DFT results

| formula | space group | system | method | remark | result |
|---|---|---|---|---|---|
| La2CuO4 | Cmce | +1.5% biaxial strain in the (001) plane | r2SCAN meta-GGA | - | DOS within ~0.4 eV of E_F 0.139 states/eV per atom; strain energy 3.906 meV/atom; ⟨σ_∥⟩ (tension positive) 3.180 GPa |
| Al1 As1 In2 N2 | P3m1 | - | PBEsol+D3(BJ) | doubtful: it includes the strain energy of another functional's geometry | formation energy from the elements -0.17 eV atom⁻¹ |
| Al4 As4 P1 Sb1 | Imm2 | - | DFT (PBEsol) | without LO-TO splitting | highest-frequency Γ mode without LO–TO splitting 406 cm⁻¹ |
| Ag2 Li7 | P-31m | - | DFT-LDA | - | lowest ω_opt(Γ) (< 0 if imaginary) 88.18 cm⁻¹ |
| Ca2CrO4 | I4/mmm | no spin | r2SCAN meta-GGA | - | DOS within ~0.4 eV of E_F 0.460 states/eV per atom |
| CuGeSiP3 | Cm | -0.75% biaxial strain in the (100) plane | PET-OMat-S (machine-learned potential) | - | average volume per atom 18.7 Å³/atom |
| In2 Mg1 Zn1 | R-3m | - | r2SCAN meta-GGA | - | mass density 6.038 g/cm^3; mean nearest-neighbour distance 2.905 Å; lattice parameter a 3.374 Å; cell length c 26.72 Å; average distance from the Mg site to its 12 nearest neighbors 3.222 Å |
| Pb5 Si5 Sn6 | P3m1 | - | HLE17 | - | DOS within ~0.4 eV of E_F 0.234 states/eV per atom |